Within GGA-PBEsol, a film, in (101) orientation, of CaGe3 (~13 Å thick, outermost Ge replaced by Ga) is found to have a work function φ of 4.1 eV.